Simulation summary

| Crystal | Symmetry | System | Theory | Remark | Result |
|---|---|---|---|---|---|
| Mo in place of one Si atom in the top plane of the Ni/Si-terminated NiSi(111) surface | - | axes b < a < c | r2SCAN+rVV10 on rescaled rev-vdW-DF2 geometries | the same calculation in rev-vdW-DF2 missed its lab check on pure metals; run without spin, though it may be magnetic; a whole plane shifted sideways, so it may depend on the slab's size; metastable, as a structure with a displaced host atom lies lower | substitution energy (Mo taken from solid Mo, Si returned to solid Si) 2.32 eV; segregation energy (from the like site 4.9 Å deep, negative if this site is favored) -0.47 eV |
| non-crystalline Si3N4 functionalized with NH2 at 4.3 groups/nm² and NH at 4.3 groups/nm² | - | surface Si atom (bonded to 4 N, and to O of the adsorbate; 1.7 Å below the adsorbate-free surface's top heavy atom) beside intact adsorbed MeCHO, at a coverage of 0.86/nm² | HSE06 ΔSCF on r2SCAN+rVV10 geometries | its lab check passed, but had no case like this; one small patch, and a learned potential made the glass; the surface is metastable, as it has a lower form; at best metastable, as a reacted form is lower | core-level Si 2p3/2 binding energy (from the vacuum level of the adsorbate-free surface, calibrated to one measured line) 105.44 eV; core-level Si 2p3/2 binding-energy shift (relative to the substrate's own line) 0.17 eV |
| hexagonal ZrB2 | P6/mmm, hexagonal | interstitial tungsten (W_i) diffusion | PBEsol on r2SCAN geometries | not checked against measurements; may not be converged with the cell's size; a lower path may be missing | solution energy at the highest saddle (against bulk W) 14.94 eV |
| wurtzite GaN doped with 16.7% Yb on the cation sites | - | stress-free, single Ga40Yb8N48 special quasirandom structure, collective polarization reversal through the hexagonal-BN-like intermediate | HSE06 on r2SCAN+rVV10 geometries | not checked against measurements | switching barrier 358.6 meV per formula unit |
| CH2CHCCH/Mo(111) adsorption system | - | - | rev-vdW-DF2 | this method missed its lab check | adsorption energy (negative if bound) -4.09 eV; formation energy (against CH4(g) and H2(g)) 2.81 eV |
| amorphous InGaZnO4 of low density (4.75 g/cm³) | - | Zn atom (neighbours O at 1.84, 1.87 and 2.00 Å; nearest metal Zn at 2.93 Å), defect-free, quenched sample 8 | r2SCAN | not checked against measurements; a learned potential made the glass | initial-state Zn 1s binding-energy shift (relative to its element's mean in the defect-free film) 0.53 eV |
| zinc-blende BP | F-43m, cubic | O_P, defect charge -1, O in a relaxed off-site position, scattering by free carriers excluded | r2SCAN + T-matrix and Boltzmann transport | this method missed its lab check on dopants that give free carriers | threshold defect concentration (lowering the lattice thermal conductivity at 300 K by 10%) 2.2e+18 cm⁻³; threshold defect concentration (lowering the lattice thermal conductivity at 300 K by 50%) 3.5e+19 cm⁻³ |
| the reaction CH2CH* → C2H2* + H* on Ir(111) | - | - | harmonic transition-state theory on RPBE//rev-vdW-DF2 | - | log10 of the forward rate constant in s⁻¹ (200 °C) 10.0; log10 of the forward rate constant in s⁻¹ (300 °C) 10.5; log10 of the forward rate constant in s⁻¹ (400 °C) 10.9; log10 of the backward rate constant in s⁻¹ (300 °C, per site at unit coverages) 6.9 |
| a 6-atom Ni cluster on bare AlN(10-10) | - | lowest form found, unreacted with the surface | PBEsol | the same calculation in r2SCAN+rVV10 missed its lab check | binding energy per atom against isolated adatoms (positive if bound) 0.94 eV; energy to detach one atom as an isolated adatom 1.04 eV; energy per atom relative to the bulk metal 1.18 eV; binding energy per atom against free atoms (positive if bound) 4.28 eV; energy to split into adsorbed clusters of 4 and 2 atoms 1.21 eV; energy to split into adsorbed clusters of 3 and 3 atoms 1.09 eV |
| V_O in a-In2O3 | - | sample #6, 180 atoms | r2SCAN | a learned potential made the glass; not checked against measurements; corrected for the glass's own relaxation | long-range migration barrier from the deepest site (charge +2) 1.00 eV |
| an isolated pair of neutral Ag and Ir atoms | - | lowest electronic state found, head-on collision, by centre-of-mass energy | scalar-relativistic PBE0 | not checked against measurements; lacks spin-orbit coupling, which matters here | distance of closest approach (at 1 eV) 2.014 Å; distance of closest approach (at 3 eV) 1.912 Å; distance of closest approach (at 10 eV) 1.720 Å; distance of closest approach (at 30 eV) 1.487 Å; distance of closest approach (at 100 eV) 1.217 Å |
| α-Al2O3 | - | (Mg_Al + v_O) complex, charge +1, atom: O with 3 Al at 1.80 to 1.95 Å and 1 Mg at 1.91 Å, 1.9 Å from the defect | PBEsol ΔSCF on r2SCAN geometries | such values missed their lab check | core-level O 1s binding-energy shift (relative to the perfect crystal) -0.15 eV |
| reaction Ru(cyclo[CH2CHCHCHCHCH])(PhEt)* → Ru(PhEt)* + cyclo[CH2CHCHCHCHCH]* on Ru(0001) | - | PhEt: ethylbenzene | optB88-vdW//rev-vdW-DF2 | this method puts whole depositions too far uphill | reaction energy (each species adsorbed separately) -1.02 eV |
| Ag⁻ production from gas-phase AgO by electron attachment with O atom loss | - | - | CCSD(T)//ωB97X-D3(BJ) | not checked against measurements | thermochemical threshold energy at 0 K 0.65 eV |
| an extra Ir atom in amorphous SiO2 | - | charge +2, Fermi level at mid-gap, mean over cells' lowest sites | r2SCAN | not checked against measurements; a learned potential made the glass | solution energy (against bulk Ir) 7.62 eV; solution energy (against a free Ir atom) 0.51 eV |
| 3C-SiC | - | Fe_Si, neutral defects, 1 × 10²⁰ cm⁻³, 300 K, RTA | HSE06 (partly with r2SCAN force constants) + T-matrix and Boltzmann transport | the same calculation in r2SCAN missed its lab check; may not be converged in the phonon mesh; from a small supercell, whose images affect the defect strongly | phonon frequency (below which 50% of the heat is carried) 3.4 THz; phonon mean free path (below which 50% of the heat is carried) 1100 nm |
| 5-layer stack of MoS2 in AbA CaC BcB CbC BaB stacking | - | site letters run upward through the stack, cations lowercase and anions uppercase | r2SCAN+rVV10 | not checked against measurements | valence band maximum relative to the vacuum above (at Γ) -5.544 eV; share of the valence band maximum on layer 1 from the bottom 14 %; share of the valence band maximum on layer 2 from the bottom 40 %; share of the valence band maximum on layer 3 from the bottom 30 %; share of the valence band maximum on layer 4 from the bottom 13 %; share of the valence band maximum on layer 5 from the bottom 3 % |
| α-cristobalite SiO2(101) with a single-silanol density of 4.9 × 10^14 cm⁻² | - | etch step (*NH)(*O)2SiF + HF(g) + H2O(g) → (*O)2SiF2···*NH2 + H2O(g) (HF adding across the Si-N back bond, with H2O as the proton's relay; NH in place of one of the site's O neighbours), 1.63 nm^2 surface supercell | transition-state theory on r2SCAN+rVV10 | this method missed its lab check on barriers | log10 of the rate constant of crossing the barrier in s⁻¹ (from the adsorbed state, 25 °C) -3.1; log10 of the rate constant of crossing the barrier in s⁻¹ (from the adsorbed state, 250 °C) 3.1; log10 of the rate constant of crossing the barrier in s⁻¹ (from the adsorbed state, 600 °C) 6.4 |
| gaseous AgC17H34O2P, the monomer of Ag2(thd)2(PEt3)2 | - | from the crystal with space group P-1, 2 formula units per primitive cell | rev-vdW-DF2 | - | dipole moment 5.46 D |
| Pd_6 cluster on the clean GaN(10-10) surface | - | no chemical reaction with the support | HSE06+D3(BJ)//r2SCAN+rVV10 | the same calculation in r2SCAN+rVV10 missed its lab check; a larger cell may hold a lower, longer shape | energy of the heaped or upright form less the flat-lying form 0.13 eV |
| Si(111) with a full monolayer of atomic H in atop positions | - | ordered monolayer of the alkyne C14H26 (Si-H* + R-C≡CH → Si-CH=CHR*, R = dodecyl), molecular coverage 5.21 nm⁻², 2 per periodic cell | r2SCAN+rVV10 on rev-vdW-DF2 geometries | this kind of calculation missed its lab check; such changes were mostly too negative | change in work function on coating (the step in the vacuum level, with no band bending) -1.17 eV |
| monoclinic HfO2(-111) hydroxylated to 2.3 bridged and 2.3 terminal OH groups/nm² | - | O atom (in C2H3O2; bonded to C, and to Hf of the surface; one of 2 alike) of reacted acetic acid (split into C2H3O2 (on Hf) and H (on O)), at a coverage of 0.76/nm² | PBEsol ΔSCF on r2SCAN+rVV10 geometries | its lab check passed, but had no case like this; other products may be lower | core-level O 1s binding energy (from the vacuum level of the adsorbate-free surface, calibrated to one measured line) 537.24 eV; core-level O 1s binding-energy shift (relative to the substrate's own line) 1.90 eV |
| NH2 adsorbed on germanium (100)-(2×1) with one OH and one H on every dimer, the OH groups lined up on the same side of the row | - | molecularly adsorbed at 0.78 per nm² | RPBE-D3//r2SCAN+rVV10 | not checked against measurements; at best metastable, as a reacted form is lower in r2SCAN+rVV10; a bond of the surface opens | adsorption energy (negative if bound) -1.61 eV |
| cyclo[CH(SiI2)CHCHCHCH] adsorbed on Si-terminated IrSi(011) (axes b < a < c) | - | - | r2SCAN+rVV10//rev-vdW-DF2 | the same calculation in rev-vdW-DF2 missed its lab check; some starts fell apart, so it may be short-lived | formation energy (against HI(g), SiH4(g), CH4(g) and H2(g)) 1.40 eV |